DFT results

Compound & Functional & Remark & Reaction energy (each species adsorbed separately) [eV] \\
\hline
dissociation of adsorbed cyclo[CH(SiI3)CHCHCHCH] into adsorbed cyclo[CH(SiI2)CHCHCHCH] and adsorbed I on the Mo/Si-terminated tetragonal MoSi2(110) slab & RPBE//rev-vdW-DF2 & not checked against measurements & -0.94 \\